Simulation summary

B3LYP-D4/C-PCM predicts that the first transition state in the aqueous cleavage of the Si-O bond of SiH(SiH3)2-OH (a cluster model of silicon) by HF with H3O⁺ (3 further explicit waters, etchant at 1 mol/L, its parts already together, associative path; at this point: Si-F forms and 3 H transfers) has a Si-O distance (bond to the leaving group) of 1.793 Å, a magnitude of the imaginary frequency of 417 cm-1, a Si-F distance (forming bond) of 2.237 Å and an angle between the forming bond and the bond to the leaving group of 175 degrees. HSE06-D3(BJ)//r²SCAN+rVV10 predicts that the etch step (*Si)(*SiH)2SiH + HCl(g) → (*Si)(*SiH)2SiCl + H2(g) (HCl replacing H) on H-covered Si(110) with one adatom bound to each topmost Si (in-plane cell area of 1.25 nm²) (remark: not checked against measurements; includes a rearrangement after desorption) has a desorption energy of the gaseous product of -0.68 eV. rev-vdW-DF2//r²SCAN+rVV10 predicts that the reaction O-AlMe2* + OH → O-AlMe(OH)* + Me (ligand's substitution by a radical; following O-H* + AlMe3 → O-AlMe2* + CH4; the grafted Al is bonded to one O and one OH of the surface) on α-cristobalite SiO2(101) with 4.9 single silanols per nm² (1.63 nm² cell) (remark: not checked against measurements; an electron probably moves on adsorption; the surface has already gained unpaired spins) has an activation barrier (from the adsorbed state) of 0.15 eV. HSE06 on r²SCAN geometries gives a Zn atom (bonded to 4 O; 3.32 Å from the defect) at an O vacancy (charge 0; the missing O was bonded to 3 In and 1 Zn; nearest metals Zn at 1.8 Å, In at 2.1 Å, In at 2.6 Å, In at 2.7 Å and Ga at 3.1 Å) in amorphous In-Ga-Zn oxide (In:Ga:Zn = 4:2:3) (remark: such values missed their lab check; a learned potential made the glass) a quadrupole coupling C_Q of ⁶⁷Zn of -15.7 MHz.